Calculated properties

(121) twinning interface in monoclinic HfO₂ by DFT-PBEsol (remark: not checked against measurements) => work of separation 2.03 J/m²
cobalt monosilicide (space group #198), free-standing (100) nanofilm (thickness 0.44 nm), 8 atomic layers thick, both Co/Si surface layers 1.32 Å above the subsurface Co/Si layer as cut by DFT-r2SCAN (remark: magnetic here, unlike the bulk, perhaps spuriously) => relaxed interlayer spacing (layers 1 and 2 from the top) 0.154 Å, relaxed interlayer spacing (layers 2 and 3 from the top) 1.036 Å, relaxed interlayer spacing (layers 3 and 4 from the top, negative as they have swapped) -0.040 Å
fourth transition state in the aqueous cleavage of the Si-Si bond of Si(OH)3-SiH3 (a cluster model of silicon) by water (helped by ethylenediamine), 3 further explicit waters, etchant at 1 mol/L, associative path; at this point: H transfer by B3LYP-D4/C-PCM => Si-Si distance (bond to the leaving group) 4.058 Å, magnitude of the imaginary frequency 1127 cm-1
the gas-phase reaction TeH(OtBu) → Te + tBuOH by CCSD(T)//PBE0-D3(BJ) (remark: not checked against measurements; the products need a change of spin) => activation enthalpy at 298 K (one step) 153.6 kJ/mol
gas-phase reaction YH3 + H2O → YH2(OH) + H2 by CCSD(T)//PBE0-D3(BJ) (remark: not checked against measurements) => reaction enthalpy at 298 K -190.1 kJ/mol
F⁻-induced Ge–O bond scission in the GeO₂ model cluster GeCl₂(OH)-OGeH₃ in water, plus 3 explicit H2O, etchant conc. 1 M, proceeding associatively by ωB97M-V/C-PCM//B3LYP-D4 (remark: this method missed its lab check) => Gibbs energy of the third intermediate relative to the separated reactants (adduct, 25 °C) -23.7 kJ/mol, Gibbs energy of the fourth transition state relative to the separated reactants (Ge-O breaks, 25 °C) 0.5 kJ/mol, Gibbs energy of the product complex relative to the separated reactants (25 °C) -17.4 kJ/mol
single Sn atom on freestanding monolayer h-BN with a tetravacancy (one B and its three nearest neighbours missing), at the minimum-energy position by r²SCAN+rVV10 => distance from the sheet's mid-plane 1.88 Å, Bader charge of Sn 0.38 e, Hirshfeld moment of Sn 0.00 μB, net spin moment 0 μB, shortest Sn-B distance 2.28 Å
Rh(CO)₂ adsorbate on Si-terminated RhSi(011) with the MnP structure (lattice axes b < a < c) by rev-vdW-DF2 => shortest bond from adsorbate Rh to surface Si 2.32 Å, shortest bond from adsorbate Rh to surface Rh 2.77 Å, longest Rh-C bond length within the adsorbate 1.90 Å, C-O bond length within the adsorbate 1.15 Å